Computed values

Q: What does r2SCAN meta-GGA give for ordered Sn0.5Ge0.25Si0.25 (Pm, No. 6)?
A: The ΔHf is 0.13 eV per atom.

Task: estimate the HSE06 hybrid DFT result for Lu2Sc2InN5 (C2).
Answer: crystallographic density Dx 8.306 g/cc, average nearest-neighbor distance 2.280 angstrom, a 5.661 angstrom, b 16.46 angstrom, c 5.686 angstrom and lattice angle β of the conventional cell 109.5 degrees

Task: estimate the HSE06 hybrid DFT result for TiRuIrSn (Imm2).
Answer: theoretical bandgap 0.00 eV

Q: What does r2SCAN+SOC give for a neutral native Ge interstitial in strontium magnesium iridium germanide (SrMgIrGe2) (I-4m2, No. 119) (25 atoms per supercell)?
A: The electronic density of states near the Fermi level (within about 0.4 eV) is 0.421 states/eV per atom.

Q: What does GGA-PBEsol give for a (100) slab of rhodium nickel boride (Rh3NiB2) (C2/m, No. 12) (d_slab = 16.4 Å)?
A: The electronic density of states near the Fermi level (within about 0.2 eV) is 0.805 states/eV per atom.

Q: What does DD-RSH-CAM give for a neutral vacancy on the Br sublattice (site 2 of 2) in sodium strontium indium bromide (NaSr2InBr6) (R3, No. 146) (30 atoms per supercell)?
A: The theoretical widest gap in the density of states around EF is 2.665 eV, the theoretical ε(lowest unoccupied) − ε(highest occupied) is 2.209 eV, the net magnetic moment of the simulation cell (spin only) is 1 μB and the maximum atom-resolved spin moment is 0.185 μB.

Q: What does PBEsol+DMFT give for a (001) film of FeAs (about 9 Å thick) (remark: not the ground state)?
A: The largest local d moment surviving at long times in the paramagnet is 1.599 μB, the largest unscreened (instantaneous) d-shell local moment is 2.187 μB and the quasiparticle mass enhancement 1/Z is 2.690.

Q: What does BEEF-vdW give for a neutral vacancy on the Pd sublattice (11-fold site) in Pd8As2P (P-1, No. 2) (33 atoms per supercell, pure elements as reference) (remark: doubtful: it includes the strain energy of another functional's geometry)?
A: The formation energy is 0.27 eV.

Task: estimate the r2SCAN+rVV10+SOC result for Mo4S2Te3Se3 (Pm, No. 6).
Answer: directionally averaged hole effective mass (harmonic mean) 1.117 m_0 and mixing energy relative to Mo2STe3 and Mo2SSe3 in the Pmn21 structure 17.82 meV/atom

Task: estimate the r2SCAN meta-GGA result for a LaTeSe2O(100) slab (P4/nmm, No. 129) (d_slab = 4.1 Å).
Answer: workfunction 3.66 eV

Q: What does HSE06 hybrid DFT give for an intermetallic Mg3TiNi4(110) slab (P4/mmm, No. 123) (d_slab = 8.4 Å)?
A: The workfunction is 3.94 eV.

Q: What does r2SCAN+rVV10 give for a neutral vacancy on the Zr sublattice (17-fold site) in Zr5Sb3S (P-31m, No. 162) (54 atoms per supercell, pure elements as reference)?
A: The formation energy is 1.52 eV.